With DFT (PBEsol), we obtain for HgRu₃C (Pm3̄m, cubic) (uniaxial [110] strain of -2%) a density of states within about 0.2 eV of the Fermi energy of 1.318 states/eV per atom.